Simulation summary

Q: What does DFT (PBE) give for LaTm in P-6m2 (applied [1-100]–[11-20] shear of +3.38%)?
A: The density of states N(E) averaged over approximately EF ± 0.2 eV is 4.577 states/eV per atom, the average Fermi velocity is 0.893 10⁵ m/s, the spin polarization near the Fermi level is -70.08 %, the largest atomic spin magnetic moment is 1.254 μB, the strain energy is 1.314 meV per atom and the shear stress component is 0.348 GPa.